DFT results

* defect chalcopyrite ZnGa2Te4 in I-4: DD-r²SCANH with spin-orbit coupling DD-r2SCANH minimum direct gap minus fundamental gap 0.21 eV
* hexagonal strontium beryllium oxide (SrBe3O4) in P-62c, hexagonal: DD-r²SCANH with spin-orbit coupling DD-r2SCANH minimum direct gap minus fundamental gap 0.00 eV
* PbBiO2I in Cmcm: DD-r²SCANH with spin-orbit coupling DD-r2SCANH minimum direct gap minus fundamental gap 0.27 eV
* orthorhombic As2Na2Si in Ibam, orthorhombic: DD-r²SCANH with spin-orbit coupling DD-r2SCANH minimum direct gap minus fundamental gap 0.31 eV
* KAg2SbS4 in I-42m: DD-r²SCANH with spin-orbit coupling DD-r2SCANH minimum direct gap minus fundamental gap 0.82 eV
* monoclinic CdO4Sb2 in C2/m, monoclinic: DD-r²SCANH with spin-orbit coupling DD-r2SCANH minimum direct gap minus fundamental gap 0.14 eV
* monoclinic rubidium thallium selenide (RbTlSe) in P21/m, monoclinic: DD-r²SCANH with spin-orbit coupling DD-r2SCANH minimum direct gap minus fundamental gap 0.31 eV
* BeV2O6 in C2: DD-r²SCANH DD-r2SCANH minimum direct gap minus fundamental gap 0.06 eV
* orthorhombic sodium lithium zinc selenide (NaLiZnSe2) in Amm2, orthorhombic: DD-r²SCANH with spin-orbit coupling DD-r2SCANH minimum direct gap minus fundamental gap 0.02 eV
* orthorhombic ordered Ga0.2Al0.8As in Imm2, orthorhombic: DD-r²SCANH with spin-orbit coupling DD-r2SCANH minimum direct gap minus fundamental gap 0.13 eV
* monoclinic BaHO3Sc in Pm, monoclinic: DD-r²SCANH with spin-orbit coupling DD-r2SCANH minimum direct gap minus fundamental gap 0.35 eV
* α-PbO2-type calcium dichloride: DD-r²SCANH DD-r2SCANH minimum direct gap minus fundamental gap 0.00 eV
* tetragonal beryllium tungsten nitride (Be3WN4) in I-42m, tetragonal: DD-r²SCANH with spin-orbit coupling DD-r2SCANH minimum direct gap minus fundamental gap 0.16 eV
* monoclinic I2O5 (iodic anhydride) in C2, monoclinic: DD-r²SCANH with spin-orbit coupling DD-r2SCANH minimum direct gap minus fundamental gap 0.06 eV
* SrTeO3 in P1: DD-r²SCANH with spin-orbit coupling DD-r2SCANH minimum direct gap minus fundamental gap 0.07 eV
* BiOAt in P4/nmm: DD-r²SCANH with spin-orbit coupling DD-r2SCANH minimum direct gap minus fundamental gap 0.05 eV